When a neutral V_Ca center in Ca2Ag3Ga4Al (space group P-4m2) (30-atom cell, from the pure elements) is calculated with PET-MAD-S 1.6 (machine-learned potential), the formation energy is 3.17 eV.
When a P_S center (site 2 of 6) in Mo3SnS6Se2 (space group P3m1) (1 in 18) is calculated with HSE06, the DOS near EF (about ±0.4 eV) is 0.082 states/eV per atom.
When a 2D sheet of Cu2ZrS3 is calculated with mTASK, the ionization energy is 5.24 eV.
When Ba6NiCu (space group P-31c) is calculated with PBEsol, the cell volume per atom is 45.9 Å³/atom.
We ran r2SCAN+SOC on SrLa3Rh8 (space group R3m) and found that its DOS near EF (about ±0.4 eV) is 0.769 states/eV per atom.
When Sb substituting for As in Ge2As2Te5 (space group P-3m1) (1 in 8) is calculated with HSE06 (remark: doubtful: it includes the strain energy of another functional's geometry), the substitution energy E_sub is -0.34 eV.
We ran r²SCAN on a neutral V_Sc center (5-fold site) in Sc5Se4 (space group I4/m) (27-atom cell, Sc-rich) and found that its formation energy is 0.74 eV.
We ran PBEsol on CsNaMg2Bi2 (space group P4mm) and found that its C44 is 3.41 GPa and its VRH Poisson's ratio is 0.296.
We ran LDA on an ordered ScSe0.5S0.5(11-20) slab (space group P63/mmc) (3.7 Å film) and found that its DOS near EF (about ±0.4 eV) is 0.707 states/eV per atom.
We ran r²SCAN on a neutral H_i center in In7P5Sb2 (space group P1) (28-atom cell, from the pure elements) (remark: doubtful) and found that its formation energy is 1.54 eV.
When a 2D sheet of RuI3 (space group P-31m) (1 layer) is calculated with HSE06+D3(BJ), the magnetic moment is 0.25 μ_B/atom.
When the (100) surface of Ir3Co (space group I4/mmm) (3.7 Å film) is calculated with PET-OMat-S (machine-learned potential), the surface energy γ is 2.70 J/m2.
We ran SCAN on a 2D sheet of InGeTe3 (space group R-3) (2 layers) and found that its electron affinity (EA) is 4.43 eV.
When an As_Bi center in Sr3Bi2Se6 (space group R-3m) (1 in 6) is calculated with HISS, the theoretical width of the largest electronic gap close to EF is 1.392 eV and the theoretical highest occupied to lowest unoccupied eigenvalue gap is 1.392 eV.
When Cs2RuF2IBr3 (space group Fmm2) is calculated with HSE06, the cell volume per atom is 36.0 Å³/atom.
When TaVMn2Ir2Al2 (space group P-4m2) is calculated with PBEsol+DMFT, the largest long-lived d-shell local moment in the paramagnetic state is 0.089 Bohr magnetons and the largest instantaneous d-shell moment m_inst is 1.806 Bohr magnetons.
We ran PBEsol on KICl2 (space group C2/c) and found that its theoretical width of the largest electronic gap close to EF is 2.244 eV and its theoretical highest occupied to lowest unoccupied eigenvalue gap is 2.244 eV.
When an Y2ZrAs3(110) slab (space group I4/mmm) (11.2 Å film) is calculated with PET-OMAD-S (machine-learned potential), the surface energy γ is 0.71 J/m2.
We ran PBEsol on FeVO4 (space group I-4m2) and found that its length of lattice vector a is 5.759 angstrom and its cell parameter along the c axis is 8.182 angstrom.
When a neutral Al-on-Y antisite (next to 2 Al and 5 Ga) in Y4Ga3Al (space group Pmm2) (32-atom cell) is calculated with r²SCAN, the DOS near EF (about ±0.4 eV) is 0.661 states/eV per atom.
When a C_N center (site 1 of 5) in Hf2TiV2N5 (space group R3m) (1 in 20) is calculated with r²SCAN (remark: doubtful: the cells may be in different spin or electronic states, so their differences needn't come from the stated change), the total spin magnetic moment of the cell is 14.78 Bohr magnetons.
When BaPb2 (space group Pnma) is calculated with HISS, the theoretical VBM–CBM gap is 0.20 eV.
We ran PET-OMat-S (machine-learned potential) on TaNiCu (space group P-6m2) and found that its heat of formation is -0.11 eV atom⁻¹.
We ran r²SCAN on a Sr_Rb center in RbCuC2 (space group P42/mmc) (1 in 8) and found that its length of lattice vector a is 4.875 angstrom, its cell parameter along the c axis is 8.053 angstrom, its average distance from the dopant site to its 8 nearest neighbors is 2.908 angstrom and its relative change in mean atomic volume is -4.039 %.
When a Mo_Ti center in Ti2Pt9In (space group P4/mmm) (1 in 4) is calculated with TM (remark: doubtful: it includes the strain energy of another functional's geometry), the substitution energy E_sub is 2.84 eV.
When a Mn_Ag center in Ag2HgSnSe2Te2 (space group C2) (1 in 8) is calculated with HISS (remark: doubtful: the moment doesn't fit the electron count, so bands are partly filled on this k-mesh), the theoretical width of the largest electronic gap close to EF is 0.566 eV, the theoretical highest occupied to lowest unoccupied eigenvalue gap is 0.000 eV, the total spin magnetic moment of the cell is 4.5 Bohr magnetons and the highest spin magnetic moment among all atomic sites is 4.601 Bohr magnetons.
When Zr3RuLiZn (space group I4/mmm) is calculated with PBEsol, the cell volume per atom is 17.5 Å³/atom.
When a CdHg2SSe2(100) slab (space group Cmc21) (6.4 Å film) is calculated with HISS (remark: doubtful: it includes the strain energy of another functional's geometry), the surface energy γ is 0.20 J/m2.
When TiNb3Al6Pt6 (space group Pmm2) is calculated with r²SCAN, the DOS near EF (about ±0.4 eV) is 0.599 states/eV per atom, the GH is 78.97 GPa, the Hill Young's modulus EH is 206.9 GPa, the ΔE_mix vs. Pmmn Nb2Al3Pt3 and Pmmn Ti2Al3Pt3 is -10.20 meV atom⁻¹, the VRH Poisson's ratio is 0.310 and the aggregate compressional wave velocity VP is 5.092 km/s.
We ran r²SCAN on a MoFePtNi(100) slab (space group I-4m2) (5.4 Å film) and found that its surface energy γ is 2.61 J/m2.
We ran LDA on a (001)-oriented film of Fe4Al3 (about 10 Å thick ({100} on the underlying cubic axes), with In for the outermost Al) and found that its DOS near EF (about ±0.2 eV) is 0.946 states/eV per atom, its spin polarisation of the electronic states near the Fermi level is -12.35 % and its highest spin magnetic moment among all atomic sites is 2.143 Bohr magnetons.
When ordered AlSb0.75P0.25 (space group P-43m) is calculated with HSE06, the incompressibility is 62 GPa.